compound, space group, case, method, nearest-neighbor As-O distance (charge state +1) [Å], "As off-site displacement, q = +1 [Å]", nearest-neighbor As-O distance (charge state -1) [Å], "As off-site displacement, q = -1 [Å]"
orthorhombic ordered Hf0.5Zr0.5O2, Cmmm, substitutional As on the Hf site (As_Hf), DD-RSH-CAM, 1.87, 0.00, 1.84, 0.39